Computed values

Compound; Space group; System; Functional; Remark; Result
β-Si₃N₄; -; Ti–Si complex (Ti_{Si}–Si_{N}), most stable geometry for each charge state; hybrid DFT (HSE06); not checked against measurements; "change in defect formation energy at -1.5% volumetric strain under hydrostatic deformation, charge state +1, Fermi level at the VBM 427 meV; change in defect formation energy at +1.5% volumetric strain under hydrostatic deformation, charge state +1, Fermi level at the VBM -429 meV; E_form(ε_biax = +2%) − E_form(ε_biax = 0), (001) plane, q = +1, EF = EV -1282 meV; change in defect formation energy at -1% strain under uniaxial stress along [100] for charge state +1, most favorable orientation, Fermi level at the VBM 74 meV; change in defect formation energy at +1% strain under uniaxial stress along [100] for charge state +1, most favorable orientation, Fermi level at the VBM -310 meV"
cubic BAs; F4̄3m; Sb-for-B substitution (Sb_{B}), most stable geometry for each charge state; hybrid DFT (HSE06); not checked against measurements; "ΔEf (q = 0) at a hydrostatic volume change ΔV/V0 = -1.5% 339 meV; ΔEf (q = 0) at a hydrostatic volume change ΔV/V0 = +1.5% -331 meV; strain-induced change in formation energy of the defect in charge state 0, most favourable orientation, (001) biaxial strain of -2% 654 meV; strain-induced change in formation energy of the defect in charge state 0, most favourable orientation, (001) biaxial strain of +2% -716 meV; change in defect formation energy at -1% strain under uniaxial stress along [110] for charge state 0, most favorable orientation 128 meV; change in defect formation energy at +1% strain under uniaxial stress along [110] for charge state 0, most favorable orientation -217 meV"
low quartz (SiO₂); -; C–C complex (C_{Si}–C_{Si}), most stable geometry for each charge state; hybrid DFT (HSE06); "depends on the cell's size; the pair may not be bound; not checked against measurements"; "ΔEf (q = 0) at a hydrostatic volume change ΔV/V0 = -1.5% -203 meV; ΔEf (q = 0) at a hydrostatic volume change ΔV/V0 = +1.5% 189 meV; formation enthalpy change of the defect in charge state 0 with -2% equibiaxial strain in the (001) plane -480 meV; change in defect formation energy at -1% strain under uniaxial stress along [100] for charge state 0, most favorable orientation -139 meV; change in defect formation energy at +1% strain under uniaxial stress along [100] for charge state 0, most favorable orientation 82 meV"
rhombohedral LaAlO3; R-3c; Mg on Al's site next to Sr on La's site, in its lowest form at each charge; hybrid DFT (HSE06); "rough, as the host's stress is far from linear; not checked against measurements"; "ΔEf (q = 0) at a hydrostatic volume change ΔV/V0 = -1.5% 230 meV; ΔEf (q = 0) at a hydrostatic volume change ΔV/V0 = +1.5% -234 meV; formation enthalpy change of the defect in charge state 0 with +2% equibiaxial strain in the (001) plane -624 meV; change in defect formation energy at -1% strain under uniaxial stress along [100] for charge state 0, most favorable orientation 53 meV; change in defect formation energy at +1% strain under uniaxial stress along [100] for charge state 0, most favorable orientation -63 meV"
monoclinic ZrO₂; -; Sc–N complex (Sc_{Zr}–N_{O}), most stable geometry for each charge state; hybrid DFT (HSE06); "the supercell may bias an open shell's anisotropy; not checked against measurements"; "change in defect formation energy at -1.5% volumetric strain under hydrostatic deformation, charge state +1, Fermi level at the VBM 33 meV; change in defect formation energy at +1.5% volumetric strain under hydrostatic deformation, charge state +1, Fermi level at the VBM -27 meV; E_form(ε_biax = -2%) − E_form(ε_biax = 0), (001) plane, q = +1, EF = EV -35 meV; E_form(ε_biax = +2%) − E_form(ε_biax = 0), (001) plane, q = +1, EF = EV -65 meV; change in defect formation energy at -1% strain under uniaxial stress along [100], charge state +1, Fermi level at the VBM 23 meV; change in defect formation energy at +1% strain under uniaxial stress along [100], charge state +1, Fermi level at the VBM -21 meV"
rutile GeO₂; P4₂/mnm; Al–Al complex (Al_{Ge}–Al_{Ge}), most stable geometry for each charge state; hybrid DFT (HSE06); "the pair may not be bound; not checked against measurements"; "change in defect formation energy at -1.5% volumetric strain under hydrostatic deformation, charge state -2, Fermi level at the VBM 16 meV; change in defect formation energy at +1.5% volumetric strain under hydrostatic deformation, charge state -2, Fermi level at the VBM -20 meV; E_form(ε_biax = -2%) − E_form(ε_biax = 0), (001) plane, q = -2, EF = EV 73 meV; E_form(ε_biax = +2%) − E_form(ε_biax = 0), (001) plane, q = -2, EF = EV -53 meV; change in defect formation energy at -1% strain under uniaxial stress along [100], charge state -2, Fermi level at the VBM 22 meV; change in defect formation energy at +1% strain under uniaxial stress along [100], charge state -2, Fermi level at the VBM 4 meV"
3C-SiC; -; Au-for-Si substitution (Au_{Si}), most stable geometry for each charge state; hybrid DFT (HSE06); "the spin is unsure; not checked against measurements"; "change in defect formation energy at -1.5% volumetric strain under hydrostatic deformation, charge state +1, Fermi level at the VBM 175 meV; change in defect formation energy at +1.5% volumetric strain under hydrostatic deformation, charge state +1, Fermi level at the VBM -170 meV; E_f(ε) − E_f(0) for charge state q = +1 with EF at the VBM, biaxial strain ε = -2% in the (001) plane, most favorable orientation 305 meV; E_f(ε) − E_f(0) for charge state q = +1 with EF at the VBM, biaxial strain ε = +2% in the (001) plane, most favorable orientation -296 meV; change in defect formation energy at -1% strain under uniaxial stress along [110] for charge state +1, most favorable orientation, Fermi level at the VBM 94 meV; change in defect formation energy at +1% strain under uniaxial stress along [110] for charge state +1, most favorable orientation, Fermi level at the VBM -75 meV"
GaAs; -; Nb-for-Ga substitution (Nb_{Ga}), most stable geometry for each charge state; hybrid DFT (HSE06); -; "ΔEf (q = 0) at a hydrostatic volume change ΔV/V0 = -1.5% 57 meV; ΔEf (q = 0) at a hydrostatic volume change ΔV/V0 = +1.5% -54 meV; strain-induced change in formation energy of the defect in charge state 0, most favourable orientation, (001) biaxial strain of -2% 76 meV; strain-induced change in formation energy of the defect in charge state 0, most favourable orientation, (001) biaxial strain of +2% -90 meV; change in defect formation energy at -1% strain under uniaxial stress along [110] for charge state 0, most favorable orientation 19 meV; change in defect formation energy at +1% strain under uniaxial stress along [110] for charge state 0, most favorable orientation -22 meV"
wurtzite AlN; P63mc; Ca on Al's site next to O on N's site, in its lowest form at each charge; hybrid DFT (HSE06); not checked against measurements; "change in defect formation energy at -1.5% volumetric strain under hydrostatic deformation, charge state +1, Fermi level at the VBM 208 meV; change in defect formation energy at +1.5% volumetric strain under hydrostatic deformation, charge state +1, Fermi level at the VBM -205 meV; E_form(ε_biax = -2%) − E_form(ε_biax = 0), (001) plane, q = +1, EF = EV 302 meV; E_form(ε_biax = +2%) − E_form(ε_biax = 0), (001) plane, q = +1, EF = EV -335 meV; change in defect formation energy at -1% strain under uniaxial stress along [100] for charge state +1, most favorable orientation, Fermi level at the VBM 24 meV; change in defect formation energy at +1% strain under uniaxial stress along [100] for charge state +1, most favorable orientation, Fermi level at the VBM -71 meV"
hexagonal La2O3; P-3m1; Al on La's site next to Hf on La's site, in its lowest form at each charge; hybrid DFT (HSE06); not checked against measurements; "change in defect formation energy at -1.5% volumetric strain under hydrostatic deformation, charge state +1, Fermi level at the VBM -106 meV; change in defect formation energy at +1.5% volumetric strain under hydrostatic deformation, charge state +1, Fermi level at the VBM 75 meV; E_form(ε_biax = -2%) − E_form(ε_biax = 0), (001) plane, q = +1, EF = EV -822 meV; E_form(ε_biax = +2%) − E_form(ε_biax = 0), (001) plane, q = +1, EF = EV 648 meV; change in defect formation energy at -1% strain under uniaxial stress along [100] for charge state +1, most favorable orientation, Fermi level at the VBM -43 meV; change in defect formation energy at +1% strain under uniaxial stress along [100] for charge state +1, most favorable orientation, Fermi level at the VBM 57 meV"
theta-Al2O3; C2/m; N on O's site next to interstitial H, in its lowest form at each charge; hybrid DFT (HSE06); "the pair may not be bound; not checked against measurements"; "change in defect formation energy at -1.5% volumetric strain under hydrostatic deformation, charge state +2, Fermi level at the VBM 128 meV; change in defect formation energy at +1.5% volumetric strain under hydrostatic deformation, charge state +2, Fermi level at the VBM -126 meV; E_form(ε_biax = -2%) − E_form(ε_biax = 0), (001) plane, q = +2, EF = EV 613 meV; E_form(ε_biax = +2%) − E_form(ε_biax = 0), (001) plane, q = +2, EF = EV -571 meV; change in defect formation energy at -1% strain under uniaxial stress along [100], charge state +2, Fermi level at the VBM 157 meV; change in defect formation energy at +1% strain under uniaxial stress along [100], charge state +2, Fermi level at the VBM -152 meV"
cubic Sc₂O₃; -; Zr–Al complex (Zr_{Sc}–Al_{Sc}), most stable geometry for each charge state; hybrid DFT (HSE06); not checked against measurements; "change in defect formation energy at -1.5% volumetric strain under hydrostatic deformation, charge state +1, Fermi level at the VBM -117 meV; change in defect formation energy at +1.5% volumetric strain under hydrostatic deformation, charge state +1, Fermi level at the VBM 112 meV; E_f(ε) − E_f(0) for charge state q = +1 with EF at the VBM, biaxial strain ε = -2% in the (001) plane, most favorable orientation -110 meV; E_f(ε) − E_f(0) for charge state q = +1 with EF at the VBM, biaxial strain ε = +2% in the (001) plane, most favorable orientation 256 meV; change in defect formation energy at -1% strain under uniaxial stress along [110] for charge state +1, most favorable orientation, Fermi level at the VBM -26 meV; change in defect formation energy at +1% strain under uniaxial stress along [110] for charge state +1, most favorable orientation, Fermi level at the VBM 42 meV"
β-Ga2O3; C2/m; Mg on Ga's site next to interstitial Ga, in its lowest form at each charge; hybrid DFT (HSE06); not checked against measurements; "change in defect formation energy at -1.5% volumetric strain under hydrostatic deformation, charge state +2, Fermi level at the VBM 193 meV; change in defect formation energy at +1.5% volumetric strain under hydrostatic deformation, charge state +2, Fermi level at the VBM -196 meV; E_form(ε_biax = -2%) − E_form(ε_biax = 0), (001) plane, q = +2, EF = EV 69 meV; E_form(ε_biax = +2%) − E_form(ε_biax = 0), (001) plane, q = +2, EF = EV -7 meV; change in defect formation energy at -1% strain under uniaxial stress along [100], charge state +2, Fermi level at the VBM 51 meV; change in defect formation energy at +1% strain under uniaxial stress along [100], charge state +2, Fermi level at the VBM -57 meV"
MgO; -; Ga–F complex (Ga_{Mg}–F_{O}), most stable geometry for each charge state; hybrid DFT (HSE06); "the pair may not be bound; not checked against measurements"; "change in defect formation energy at -1.5% volumetric strain under hydrostatic deformation, charge state +2, Fermi level at the VBM 60 meV; change in defect formation energy at +1.5% volumetric strain under hydrostatic deformation, charge state +2, Fermi level at the VBM -60 meV; E_f(ε) − E_f(0) for charge state q = +2 with EF at the VBM, biaxial strain ε = -2% in the (001) plane, most favorable orientation 150 meV; E_f(ε) − E_f(0) for charge state q = +2 with EF at the VBM, biaxial strain ε = +2% in the (001) plane, most favorable orientation -89 meV; change in defect formation energy at -1% strain under uniaxial stress along [110] for charge state +2, most favorable orientation, Fermi level at the VBM 78 meV; change in defect formation energy at +1% strain under uniaxial stress along [110] for charge state +2, most favorable orientation, Fermi level at the VBM 58 meV"
cubic C; Fd3̄m; Al–Al complex (Al_{C}–Al_{C}), most stable geometry for each charge state; hybrid DFT (HSE06); -; "ΔEf (q = 0) at a hydrostatic volume change ΔV/V0 = -1.5% 721 meV; ΔEf (q = 0) at a hydrostatic volume change ΔV/V0 = +1.5% -709 meV; strain-induced change in formation energy of the defect in charge state 0, most favourable orientation, (001) biaxial strain of -2% 1676 meV; strain-induced change in formation energy of the defect in charge state 0, most favourable orientation, (001) biaxial strain of +2% -1681 meV; change in defect formation energy at -1% strain under uniaxial stress along [110] for charge state 0, most favorable orientation 264 meV; change in defect formation energy at +1% strain under uniaxial stress along [110] for charge state 0, most favorable orientation -558 meV"
HfZrO₄; Pc; W–Si complex (W_{Hf}–Si_{Hf}), atomically ordered alloy, global-minimum geometry for each charge state q; hybrid DFT (HSE06); "the supercell may bias an open shell's anisotropy; not checked against measurements"; "ΔEf (q = 0) at a hydrostatic volume change ΔV/V0 = -1.5% -22 meV; ΔEf (q = 0) at a hydrostatic volume change ΔV/V0 = +1.5% -4 meV; strain-induced shift in formation energy for charge state q = 0, uniaxial stress along [100], ε = -1% 57 meV; strain-induced shift in formation energy for charge state q = 0, uniaxial stress along [100], ε = +1% -79 meV"
GaN; -; P–Fe complex (P_{N}–Fe_{Ga}), most stable geometry for each charge state; hybrid DFT (HSE06); not checked against measurements; "ΔEf (q = 0) at a hydrostatic volume change ΔV/V0 = -1.5% 277 meV; ΔEf (q = 0) at a hydrostatic volume change ΔV/V0 = +1.5% -270 meV; formation enthalpy change of the defect in charge state 0 with -2% equibiaxial strain in the (001) plane 604 meV; formation enthalpy change of the defect in charge state 0 with +2% equibiaxial strain in the (001) plane -591 meV; change in defect formation energy at -1% strain under uniaxial stress along [100] for charge state 0, most favorable orientation 100 meV; change in defect formation energy at +1% strain under uniaxial stress along [100] for charge state 0, most favorable orientation -103 meV"
Si; -; C–Sb complex (Cᵢ–Sb_{Si}), most stable geometry for each charge state; hybrid DFT (HSE06); -; "change in defect formation energy at -1.5% volumetric strain under hydrostatic deformation, charge state -1, Fermi level at the VBM 150 meV; change in defect formation energy at +1.5% volumetric strain under hydrostatic deformation, charge state -1, Fermi level at the VBM -148 meV; E_f(ε) − E_f(0) for charge state q = -1 with EF at the VBM, biaxial strain ε = -2% in the (001) plane, most favorable orientation -260 meV; change in defect formation energy at -1% strain under uniaxial stress along [110] for charge state -1, most favorable orientation, Fermi level at the VBM -144 meV; change in defect formation energy at +1% strain under uniaxial stress along [110] for charge state -1, most favorable orientation, Fermi level at the VBM -153 meV"
cubic Y₂O₃; -; vanadium-for-Y substitution, most stable geometry for each charge state; hybrid DFT (HSE06); "the supercell may bias an open shell's anisotropy; not checked against measurements"; "change in defect formation energy at -1.5% volumetric strain under hydrostatic deformation, charge state -1, Fermi level at the VBM -70 meV; change in defect formation energy at +1.5% volumetric strain under hydrostatic deformation, charge state -1, Fermi level at the VBM 63 meV; E_f(ε) − E_f(0) for charge state q = -1 with EF at the VBM, biaxial strain ε = -2% in the (001) plane, most favorable orientation -144 meV; E_f(ε) − E_f(0) for charge state q = -1 with EF at the VBM, biaxial strain ε = +2% in the (001) plane, most favorable orientation 16 meV; change in defect formation energy at -1% strain under uniaxial stress along [110] for charge state -1, most favorable orientation, Fermi level at the VBM -38 meV; change in defect formation energy at +1% strain under uniaxial stress along [110] for charge state -1, most favorable orientation, Fermi level at the VBM -4 meV"
HfSiO4; I41/amd; F on O's site next to N on O's site, in its lowest form at each charge; hybrid DFT (HSE06); "the supercell may bias an open shell's anisotropy; not checked against measurements"; "change in defect formation energy at -1.5% volumetric strain under hydrostatic deformation, charge state +1, Fermi level at the VBM 85 meV; change in defect formation energy at +1.5% volumetric strain under hydrostatic deformation, charge state +1, Fermi level at the VBM -83 meV; E_form(ε_biax = -2%) − E_form(ε_biax = 0), (001) plane, q = +1, EF = EV 146 meV; E_form(ε_biax = +2%) − E_form(ε_biax = 0), (001) plane, q = +1, EF = EV -123 meV; change in defect formation energy at -1% strain under uniaxial stress along [100] for charge state +1, most favorable orientation, Fermi level at the VBM -27 meV; change in defect formation energy at +1% strain under uniaxial stress along [100] for charge state +1, most favorable orientation, Fermi level at the VBM -93 meV"
diamond-cubic Ge; Fd-3m; In on Ge's site next to a vacancy of Ge, in its lowest form at each charge; hybrid DFT (HSE06); -; "ΔEf (q = 0) at a hydrostatic volume change ΔV/V0 = -1.5% -118 meV; ΔEf (q = 0) at a hydrostatic volume change ΔV/V0 = +1.5% 103 meV; strain-induced change in formation energy of the defect in charge state 0, most favourable orientation, (001) biaxial strain of -2% -317 meV; strain-induced change in formation energy of the defect in charge state 0, most favourable orientation, (001) biaxial strain of +2% 93 meV; change in defect formation energy at -1% strain under uniaxial stress along [110] for charge state 0, most favorable orientation -110 meV; change in defect formation energy at +1% strain under uniaxial stress along [110] for charge state 0, most favorable orientation -32 meV"
ZnO; -; vacancy–Ga complex (Vac_{Zn}–Ga_{Zn}), most stable geometry for each charge state; hybrid DFT (HSE06); not checked against measurements; "change in defect formation energy at -1.5% volumetric strain under hydrostatic deformation, charge state -1, Fermi level at the VBM -1 meV; change in defect formation energy at +1.5% volumetric strain under hydrostatic deformation, charge state -1, Fermi level at the VBM -15 meV; E_form(ε_biax = -2%) − E_form(ε_biax = 0), (001) plane, q = -1, EF = EV -15 meV; E_form(ε_biax = +2%) − E_form(ε_biax = 0), (001) plane, q = -1, EF = EV -68 meV; change in defect formation energy at -1% strain under uniaxial stress along [100] for charge state -1, most favorable orientation, Fermi level at the VBM -15 meV; change in defect formation energy at +1% strain under uniaxial stress along [100] for charge state -1, most favorable orientation, Fermi level at the VBM -23 meV"
tetragonal ZrSiO₄; I4₁/amd; vacancy–F complex (Vac_{O}–F_{O}), most stable geometry for each charge state; hybrid DFT (HSE06); not checked against measurements; "change in defect formation energy at -1.5% volumetric strain under hydrostatic deformation, charge state -1, Fermi level at the VBM -8 meV; change in defect formation energy at +1.5% volumetric strain under hydrostatic deformation, charge state -1, Fermi level at the VBM -11 meV; E_form(ε_biax = -2%) − E_form(ε_biax = 0), (001) plane, q = -1, EF = EV -40 meV; E_form(ε_biax = +2%) − E_form(ε_biax = 0), (001) plane, q = -1, EF = EV -107 meV; change in defect formation energy at -1% strain under uniaxial stress along [100] for charge state -1, most favorable orientation, Fermi level at the VBM -21 meV; change in defect formation energy at +1% strain under uniaxial stress along [100] for charge state -1, most favorable orientation, Fermi level at the VBM -32 meV"
InP; -; S–Mg complex (S_{P}–Mg_{In}), most stable geometry for each charge state; hybrid DFT (HSE06); -; "ΔEf (q = 0) at a hydrostatic volume change ΔV/V0 = -1.5% -18 meV; ΔEf (q = 0) at a hydrostatic volume change ΔV/V0 = +1.5% 15 meV; strain-induced change in formation energy of the defect in charge state 0, most favourable orientation, (001) biaxial strain of -2% -33 meV; strain-induced change in formation energy of the defect in charge state 0, most favourable orientation, (001) biaxial strain of +2% 10 meV; change in defect formation energy at -1% strain under uniaxial stress along [110] for charge state 0, most favorable orientation -8 meV; change in defect formation energy at +1% strain under uniaxial stress along [110] for charge state 0, most favorable orientation 2 meV"